First-principles data

| Compound | Case | Method | Remark | Result |
|---|---|---|---|---|
| substitutional P at a site 2.3 Å below the Ru(101̄1) surface | - | rev-vdW-DF2 | - | Δz of P from the topmost clean-surface atoms (positive outward) -2.61 Å; off-site relaxation distance of phosphorus 0.34 Å; shortest P–Ru distance 2.34 Å; P Bader charge -0.12 e; maximum atomic displacement d_max in the host 0.53 Å |
| hydroxylated α-cristobalite SiO₂(101) with 4.9 single silanols per nm² | etch step (*O)2SiF2 + HF(g) + NH3(g) → (*O)SiF3 + *OH + NH3(g) (HF breaking the Si-O back bond, with NH3 as the proton's relay; once the site has reacted with 1 HF), 1.63 nm² cell | ωB97M-V//r2SCAN+rVV10 | not checked against measurements; a proton is already shared or passed in the adsorbed state | coadsorption energy of the two molecules before reaction (negative = bound) -1.46 eV |